Simulation summary

Task: estimate the r2SCAN meta-GGA result for MoPt2-type WPt2 (evaluated at temperature T = 300 K).
Answer: 3rd-order/2nd-order force ratio in percent for thermal displacements with classical statistics 14, 100 × τ_4ph⁻¹/τ_total⁻¹ for heat-carrying modes 17 and wave-like tunneling share of κL in percent 0.00